Computed values

[DFT (r2SCAN)] interfacial diffusion of Mo at the Ir(111)/α-quartz SiO₂(0001) coincidence interface with O termination, periodic interface cell with 13:4 surface cells, 13.9° between the lattices, SiO₂ strain -0.4% × -0.4% (remark: this method missed its lab check; an idealized interface; metastable, as the host can rebuild around the defect): sum of migration energy along [1̄01] and any defect formation energy = 2.41 eV, sum of migration energy along [12̄1] and any defect formation energy = 2.41 eV, activation energy in the easiest direction minus the bulk value = -2.22 eV, segregation-corrected activation energy difference, Qgb + E_seg − Q_bulk (easiest direction) = -3.45 eV
[RPBE] Ta diffusion along the coincidence-site-lattice interface between Cu(111) and β-Si₃N₄(0001), periodic interface cell with 9:1 surface cells, 0° between the lattices, Si₃N₄ strain -0.3% × -0.3% (remark: the same calculation in r2SCAN missed its lab check; an idealized interface): sum of migration energy along [1̄01] and any defect formation energy = 1.38 eV, sum of migration energy along [12̄1] and any defect formation energy = 1.38 eV, activation energy in the easiest direction minus the bulk value = -0.38 eV, segregation-corrected activation energy difference, Qgb + E_seg − Q_bulk (easiest direction) = -1.15 eV
[DFT (r2SCAN)] H diffusion along the Σ7 (21-30)[0001] symmetric tilt grain boundary in hcp Ru (remark: this method missed its lab check): sum of migration energy along [0001] and any defect formation energy = 0.13 eV, sum of migration energy along [45̄10] and any defect formation energy = 0.96 eV, activation energy in the easiest direction minus the bulk value = -0.39 eV, segregation-corrected activation energy difference, Qgb + E_seg − Q_bulk (easiest direction) = -0.69 eV
[RPBE] grain boundary diffusion of Hf along the Σ5 (310)[001] symmetric tilt grain boundary in fcc Rh (remark: the same calculation in r2SCAN missed its lab check; may depend on the cell's width): sum of migration energy along [13̄0] and any defect formation energy = 2.31 eV, activation energy in the easiest direction minus the bulk value = -1.16 eV, segregation-corrected activation energy difference, Qgb + E_seg − Q_bulk (easiest direction) = -1.82 eV
[DFT (PBEsol)] Si diffusion along the coincidence-site-lattice interface between Rh(111) and β-Si₃N₄(0001), periodic interface cell with 25:3 surface cells, 30° between the lattices, Si₃N₄ strain 2% × 2% (remark: the same calculation in r2SCAN missed its lab check; an idealized interface): sum of migration energy along [1̄01] and any defect formation energy = 3.15 eV, sum of migration energy along [12̄1] and any defect formation energy = 3.15 eV, activation energy in the easiest direction minus the bulk value = -0.09 eV, segregation-corrected activation energy difference, Qgb + E_seg − Q_bulk (easiest direction) = -0.95 eV
[DFT (r2SCAN)] Mn diffusion along the Σ13 (510)[001] symmetric tilt grain boundary in fcc Cu (remark: this method missed its lab check): sum of migration energy along [001] and any defect formation energy = 1.32 eV, sum of migration energy along [15̄0] and any defect formation energy = 2.08 eV, activation energy in the easiest direction minus the bulk value = -0.57 eV, segregation-corrected activation energy difference, Qgb + E_seg − Q_bulk (easiest direction) = -1.18 eV
[DFT (PBEsol)] Ge diffusion in fcc Ir (bulk) (remark: the same calculation in r2SCAN missed its lab check): activation energy for diffusion (including any defect formation energy) = 3.87 eV
[DFT (r2SCAN)] O diffusion along the coherent interface of Ir(111) with Ru(0001), near-coincidence match 1:1, rotated through 0°, Ru layer strained in plane by 0.5% and 0.5% (remark: this method missed its lab check; an idealized interface): sum of migration energy along [1̄01] and any defect formation energy = 1.68 eV, sum of migration energy along [12̄1] and any defect formation energy = 1.68 eV, activation energy in the easiest direction minus the bulk value = -1.19 eV, segregation-corrected activation energy difference, Qgb + E_seg − Q_bulk (easiest direction) = -1.90 eV
[DFT (PBEsol)] gallium diffusion along the CSL heterointerface of Cu(111) and N-terminated TaN(0001) in the WC structure, periodic interface cell with 4:3 surface cells, 30° between the lattices, TaN strain -0.6% × -0.6% (remark: the same calculation in r2SCAN missed its lab check; an idealized interface): sum of migration energy along [1̄01] and any defect formation energy = 1.07 eV, sum of migration energy along [12̄1] and any defect formation energy = 1.07 eV, activation energy in the easiest direction minus the bulk value = -0.90 eV, segregation-corrected activation energy difference, Qgb + E_seg − Q_bulk (easiest direction) = -0.95 eV
[DFT (r2SCAN)] Cl diffusion along the coincidence interface of Mo(110) with Ta-terminated WC-type TaN(0001), matched at 15:14 surface cells, rotated by 0.4°, TaN strained by 1.4% and -0.7% (remark: this method missed its lab check; an idealized interface): sum of migration energy along [1̄11] and any defect formation energy = 3.22 eV, sum of migration energy along [11̄2] and any defect formation energy = 3.14 eV, activation energy in the easiest direction minus the bulk value = 0.07 eV, segregation-corrected activation energy difference, Qgb + E_seg − Q_bulk (easiest direction) = -0.59 eV
[DFT (r2SCAN)] Si diffusion along the coincidence interface of Cu(111) with bcc Ta(110), near-coincidence match 14:10, rotated through 10.2°, Ta layer strained in plane by 3.1% and -2.7% (remark: this method missed its lab check; an idealized interface; may depend on the cell's width): sum of migration energy along [1̄01] and any defect formation energy = 1.49 eV, sum of migration energy along [12̄1] and any defect formation energy = 1.49 eV, activation energy in the easiest direction minus the bulk value = -0.32 eV, segregation-corrected activation energy difference, Qgb + E_seg − Q_bulk (easiest direction) = -0.73 eV
[RPBE] Ta self-diffusion along the Σ3 (112)[1-10] symmetric tilt grain boundary in bcc Ta (remark: the same calculation in r2SCAN missed its lab check): sum of migration energy along [11̄0] and any defect formation energy = 3.21 eV, sum of migration energy along [111̄] and any defect formation energy = 2.89 eV, activation energy in the easiest direction minus the bulk value = -0.69 eV